[DFT-PBEsol] In2PAs (P-4m2), [110], [001] shear strain component = +1.5%: energy relative to the unstrained structure = 0.704 meV atom⁻¹, shear component of the stress tensor = 0.555 GPa
[PET-OMat-S (machine-learned potential)] Li2IrReO6 (R-3): cell volume per atom = 10 Å³ per atom
[PW91] WTa3O8 (Pmmm), with the lattice vectors of WV3O8: average DOS within approximately ±0.4 eV of the Fermi level = 0.470 states/eV per atom
[SCAN] Ta3W3N4 (P4mm) (remark: doubtful: it includes the strain energy of another functional's geometry): E_f = -0.7 eV/atom